DFT results

At the DFT-PBE level, trigonal YAlO3 [P3m1, no. 156] shows a hole effective mass (harmonic mean over directions) of 1.377 mₑ, a Voigt–Reuss–Hill shear modulus of 42.33 GPa, a Young's modulus E in the Hill approximation of 106.9 GPa, an elastic constant C11 of 254.2 GPa and an elastic constant C12 of 97.43 GPa. According to DFT (LDA), CoCdSb2S2 [Pm] (-3% biaxial strain in the (001) plane) has an average DOS within approximately ±0.2 eV of the Fermi level of 0.282 states/eV per atom and an average in-plane stress (σ_xx + σ_yy)/2 (tensile > 0) of -4.564 GPa. At the Vashishta (force field) level, zinc-blende InP [F-43m] (-1% uniaxial strain along [110]) shows an energy relative to the unstrained structure of 0.666 meV/atom and a σ_uniaxial (tensile > 0) of -0.846 GPa. At the DFT-PBEsol level, Mn3PtF8 [P-42m] (on the lattice of Mn3NiF8) shows a mean NN distance of 2.215 Å and a ⟨d_NN⟩ (Pt site, 4-fold coordination) of 2.301 Å. At the PBE+D3(BJ) level, orthorhombic Cu3AuO8 [Amm2, no. 38] (under 4 GPa pressure) shows an average DOS within approximately ±0.4 eV of the Fermi level of 0.582 states/eV per atom. At the RPBE level, MoSi2C3 [P3m1] shows a computed electronic band gap of 0.00 eV. According to PBE+U, trigonal VCsSe2O8 [P321, no. 150] has a magnetization M of 0.17 Bohr magnetons per atom. At the DFT-r2SCAN level, monoclinic Ti2ZrHfO8 [Cm, no. 8] shows a shortest Hf nearest-neighbour distance of 1.939 Å and a maximum distance from Hf to its first-shell neighbors of 2.242 Å.